Computed values

crystal, symmetry, system, method, E_vac − E_CBM [eV]
trigonal RhKSe2, P-3m1, "(10-10) facet, t_film = 9.9 Å", LDA, 3.95
cubic Tl2PdF6, Fm-3m, "(110) facet, t_film = 12.1 Å", r2SCAN, 5.64